Simulation summary

Within scalar-relativistic CCSD(T), the He–Zn pair (neutral atoms, isolated) (lowest electronic state found, relative to the separate atoms) (remark: not checked against measurements) is found to have a V(r = 1.2 Å) of 5.851 eV, a V(r = 1.3 Å) of 4.206 eV, a V(r = 1.4 Å) of 3.117 eV, a V(r = 1.5 Å) of 2.364 eV, a V(r = 1.6 Å) of 1.821 eV and a V(r = 1.8 Å) of 1.104 eV.
Within r²SCAN + Boltzmann transport with a constant mean free path, Ga9 Rh2 in Pc, No. 7 (r2SCAN structure, axes b < a < c) (remark: this method missed its lab check; the bands' parts of the mean Hall coefficient nearly cancel, so unequal scattering could change even its sign) is found to have an ordinary Hall coefficient R0 in the weak-field limit at 295 K, averaged over directions (negative for electron-like carriers) of -0.711 ×10⁻¹⁰ m³/C.
Within scalar-relativistic r²SCAN, an isolated pair of neutral Ar and Sb atoms (lowest electronic state found, spin-unrestricted) is found to have a twice the total spin projection (2S_z) at 0.25 Å of 1, a twice the total spin projection (2S_z) at 0.3 Å of 1, a twice the total spin projection (2S_z) at 0.35 Å of 1, a twice the total spin projection (2S_z) at 0.4 Å of 1, a twice the total spin projection (2S_z) at 0.45 Å of 1 and a twice the total spin projection (2S_z) at 0.5 Å of 3.
Within LC-ωPBE-D3(BJ)/SMD//B3LYP-D4, the aqueous cleavage of the Si-O bond of SiF3-OSiH3 (a cluster model of SiO2) by NH3 (3 further explicit waters, etchant at 1 mol/L, associative path) (remark: this method missed its lab check) is found to have an overall free-energy barrier ΔG‡ (25 °C, largest climb from the reactants or any earlier minimum, even an off-pathway one) of 80.0 kJ/mol and a log10 of the Eyring rate constant per bond (s⁻¹) at 25 °C and 1 M etchant of -1.2.
Experiment gives Pt2Si (I4/mmm) a work function of 5.6 eV (approximate mid-value of reported values). The (301) surface of Pt2Si (diplatinum silicide) in I4/mmm, No. 139 (outer planes as cut: Pt/Pt/Si/Pt at depths of 0.0/0.6/1.0/1.3 Å, axes: 4.0 × 4.0 × 6.0 Å) was studied in RPBE//rev-vdW-DF2 (remark: not checked against measurements), where its vacuum work function equals 4.66 eV.
OH/monolayer WSe2, freestanding (coverage 0.66 per nm², intact) was studied in ωB97M-V//r²SCAN+rVV10 (remark: not checked against measurements), where its adsorption energy, negative when adsorption is favourable equals -0.27 eV.
Within rev-vdW-DF2, the reaction Ti(cyclo[CCHCHCHCH])(N(CH3)2)3* → Ti(N(CH3)2)3* + cyclo[CCHCHCHCH]* on Si-terminated C54-TiSi2(111) (remark: DFT didn't follow the whole path) is found to have a Ti-C bond length in the transition state (breaking bond) of 3.32 Å, a magnitude of the TS imaginary frequency with the slab atoms held fixed of 64 cm⁻¹, a q_ads(TS), net Bader charge of -1.50 e and a change in forward activation energy on including zero-point energy of -0.06 eV.
Within r²SCAN with spin–orbit coupling + Boltzmann transport with a constant mean free path, rutile iridium oxide (r2SCAN structure) (remark: the same calculation in r2SCAN missed its lab check) is found to have a 1/(e·abs(mean RH)) at 295 K of 16.2 ×10²² cm⁻³ and a Hall mobility μH at 295 K per nanometer of mean free path of 0.267 cm² V⁻¹ s⁻¹.